Simulation summary

| compound | space group | theory | ΔE_f [eV/atom] |
|---|---|---|---|
| CaFeGe2 | Cmcm, No. 63 | PBEsol | -0.37 |
| C22H12Te4 | P-1, No. 2 | r2SCAN+rVV10+SOC | 0.15 |